Calculated properties

formula	system	functional	remark	result
non-crystalline HfO₂ with 6.7 surface OH groups per square nanometer	reaction O-H* + Hf(NMe2)4 → O-Hf(NMe2)3* + HNMe2 (Hf(NMe2)4 = tetrakis(dimethylamido)hafnium) at a full inhibitor layer of aniline (bound by aniline + OH* → C6H6N* + H2O; 4.2 per nm²), A = 1.19 nm², P = 10 Pa	transition-state theory on HSE06-D3(BJ)//r2SCAN+rVV10	not checked against measurements; a surface atom is drawn up, over an unknown barrier; an unconfirmed saddle; one patch of a glass that a learned potential made; with estimated vibrations	common logarithm of the forward reaction rate coefficient (per second, from the adsorbed state) at 250 °C -15.6
non-crystalline SiO₂ with 4.1 surface OH groups per square nanometer	reaction O-H* + Ru(tmm)(CO)3 → O-Ru(CO)3(tmm·H)* (Ru(tmm)(CO)3 = tricarbonyl(trimethylenemethane)ruthenium) at a full inhibitor layer of CF3COOH (bound by CF3COOH + OH* → C2O2F3* + H2O; 3.4 per nm²), A = 1.45 nm², P = 10 Pa	transition-state theory on HSE06-D3(BJ)//r2SCAN+rVV10	not checked against measurements; a higher saddle may lie on the way; from a constrained structure, not a true saddle; one patch of a glass that a learned potential made; the slab has a lower form; with estimated vibrations	common logarithm of the forward reaction rate coefficient (per second, from the adsorbed state) at 250 °C -7.8
clean (0001) surface of ruthenium	reaction HfCp(OMe)3 → Hf(C5H5)(OMe)2* + OMe* (HfCp(OMe)3 = (cyclopentadienyl)trimethoxohafnium) at a full inhibitor layer of (dimethylamino)trimethylsilane (bound by SiMe3(NMe2) → SiC5H14N* + ½ H2; 1.9 per nm²), A = 1.57 nm², P = 10 Pa	transition-state theory on rev-vdW-DF2//r2SCAN+rVV10	not checked against measurements; from a constrained structure, not a true saddle; the inhibitors move aside, over an unknown barrier; with estimated vibrations	common logarithm of the forward reaction rate coefficient (per second, from the adsorbed state) at 250 °C 7.1
clean (110) surface of molybdenum	reaction [C4H9S]* + Mo(CO)6 → [C4H9S]Mo(CO)5* + CO at a full inhibitor layer of butanethiol (bound by BuSH → C4H9S* + ½ H2; 5.9 per nm²), A = 1.54 nm², P = 10 Pa	transition-state theory on rev-vdW-DF2//r2SCAN+rVV10	not checked against measurements; a structure isn't fully relaxed; from a constrained structure, not a true saddle; with estimated vibrations	common logarithm of the forward reaction rate coefficient (per second, from the adsorbed state) at 250 °C -39.3
amorphous WO₃, OH coverage 4.1 nm⁻² (native WOx model)	reaction O-[C3H9Si]* + Ru(EtCp)2 → O-Ru(EtCp)* + [C3H9Si]EtCp (Ru(EtCp)2 = bis(ethylcyclopentadienyl)ruthenium) at a full inhibitor layer of (dimethylamino)trimethylsilane (bound by SiMe3(NMe2) + H* → SiC3H9* + C2H7N; 2.7 per nm²), less one molecule per cell,, A = 1.46 nm², P = 10 Pa	transition-state theory on HSE06-D3(BJ)//r2SCAN+rVV10	not checked against measurements; from a constrained structure, not a true saddle; one patch of a glass that a learned potential made; with estimated vibrations	common logarithm of the forward reaction rate coefficient (per second, from the adsorbed state) at 250 °C -44.1
β-Si3N4(0001) with 6.0 OH and 6.0 NH per nm², carrying the product of O-H* + MoO2(acac)2 → O-MoO2(acac)* + Hacac	reaction MoO2(acac)* + H2 → MoHO(OH)(acac)*, 1.50 nm² cell, gas at 10 Pa	transition-state theory on optB88-vdW//r2SCAN+rVV10	not checked against measurements; the slab has a lower form; with estimated vibrations	common logarithm of the forward reaction rate coefficient (per second, from the adsorbed state) at 250 °C -5.1
clean (0001) surface of cobalt	reaction [C2H3O2]* + MoO2Cl2 → Cl* + [C2H3O2]MoO2Cl* at a full inhibitor layer of acetic acid (bound by AcOH → C2H3O2* + ½ H2; 6.8 per nm²), less one molecule per cell,, A = 1.47 nm², P = 10 Pa	transition-state theory on rev-vdW-DF2//r2SCAN+rVV10	not checked against measurements; a lower path may exist; from a constrained structure, not a true saddle; the top may be a constrained point on the way into the layer; with estimated vibrations	common logarithm of the forward reaction rate coefficient (per second, from the adsorbed state) at 400 °C 8.1
Cu native-oxide surrogate, Cu₂O(100) with 5.6 bridging OH per square nanometer	reaction [C5H7O2]* + Ru(EtCp)2 → EtCp* + [C5H7O2]Ru(EtCp)* (Ru(EtCp)2 = bis(ethylcyclopentadienyl)ruthenium) at a full inhibitor layer of acetylacetone (enol) (bound by Hacac + OH* → C5H7O2* + H2O; 2.8 per nm²), A = 1.43 nm², P = 10 Pa	transition-state theory on optB88-vdW//r2SCAN+rVV10	not checked against measurements; from a constrained structure, not a true saddle; the constraint may raise the top; with estimated vibrations	common logarithm of the forward reaction rate coefficient (per second, from the adsorbed state) at 250 °C -17.4
clean (100)-oriented TiN surface	reaction [C2H5O]* + RuCp2 → C5H5* + [C2H5O]Ru(C5H5) (RuCp2 = bis(cyclopentadienyl)ruthenium) at a full inhibitor layer of ethanol (bound by EtOH → C2H5O* + ½ H2; 6.7 per nm²), less one molecule per cell,, A = 1.78 nm², P = 10 Pa	transition-state theory on optB88-vdW//r2SCAN+rVV10	not checked against measurements; a lower path may exist; from a constrained structure, not a true saddle; its electronic state is in doubt; with estimated vibrations	common logarithm of the forward reaction rate coefficient (per second, from the adsorbed state) at 250 °C -31.8
non-crystalline TiO₂ with 4.1 surface OH groups per square nanometer	reaction O-H* + Ru(EtCp)2 → O-Ru(EtCp)* + EtCpH (Ru(EtCp)2 = bis(ethylcyclopentadienyl)ruthenium) at a full inhibitor layer of 3-hexyne (bound by hexyne + H* → C6H11*; 2.7 per nm²), A = 1.46 nm², P = 10 Pa	transition-state theory on rev-vdW-DF2//r2SCAN+rVV10	not checked against measurements; an unconfirmed saddle; one patch of a glass that a learned potential made; with estimated vibrations	common logarithm of the forward reaction rate coefficient (per second, from the adsorbed state) at 250 °C -19.1
clean (110) surface of tungsten	reaction triazole → C2H2N3* + H* (by N-H scission; triazole = 1,2,4-triazole), A = 1.13 nm², P = 10 Pa	transition-state theory on optB88-vdW//r2SCAN+rVV10	r2SCAN+rVV10 missed its lab check on sticking probabilities; with estimated vibrations	common logarithm of the forward reaction rate coefficient (per second, from the adsorbed state) at 250 °C 3.4
non-crystalline Al₂O₃ with 7.2 surface OH groups per square nanometer	reaction [C2H2N3]* + Mo(CO)6 → [C2H2N3]Mo(CO)5* + CO at a full inhibitor layer of 1,2,4-triazole (bound by triazole + OH* → C2H2N3* + H2O; 2.7 per nm²), less one molecule per cell,, A = 1.11 nm², P = 10 Pa	transition-state theory on rev-vdW-DF2//r2SCAN+rVV10	not checked against measurements; an unconfirmed saddle; one patch of a glass that a learned potential made; the slab has a lower form; with estimated vibrations	common logarithm of the forward reaction rate coefficient (per second, from the adsorbed state) at 250 °C 0.2